| Crystal | Symmetry | System | Method | Remark | Result |
|---|---|---|---|---|---|
| beta-Ga₂O₃ | C2/m | complex of a beryllium dopant on a gallium site and a titanium dopant on a gallium site, charge 0, at a 4-fold site of Ga and a 6-fold site of Ga, C1 symmetry, local vibrational mode: the only one | HSE06 at r2SCAN's lattice | its lab check passed, but had no case like this; may lie within the host's longitudinal optical band | harm. freq. 833 cm-1 |
| F-doped Σ11 (332)[11̄0] symmetric tilt grain boundary in fcc Cu | - | lowest-energy interstitial site, one solute atom per 1.20 nm² | DFT-r2SCAN | this method missed its lab check | solute binding energy relative to a substitutional site in bulk Cu, negative if bound -0.75 eV |
| amorphous gallium-zinc oxide (1:2 Ga:Zn) | - | Zn atom (bonded to 5 O; 2.16 Å from the defect) at an O vacancy holding two H (charge +2; as one H on metal and a hydroxyl; the missing O was bonded to 1 Ga and 3 Zn; nearest metals Zn at 1.7 Å, Zn at 2.0 Å, Zn at 2.9 Å, Ga at 3.0 Å and Zn at 3.1 Å) | HSE06 on r2SCAN geometries | such values missed their lab check; a learned potential made the glass; includes a lasting rearrangement of the glass | C_Q(⁶⁷Zn) 17.7 MHz |
| hydroxylated α-cristobalite SiO₂(101) (single silanols, 4.9 OH/nm²) | - | band of the O-H stretch of OH bonded to Hf and Si (one mode per cell) at the reacting site before the step O-Hf(OMe)3* → O-HfH(OMe)2* + H2C=O (earlier: Hf(OMe)4 monomer binds at O-H and loses OMe as MeOH), 1.6 nm² surface cell | DFT-PBEsol | - | bond length averaged over the stretching bonds 0.985 Å |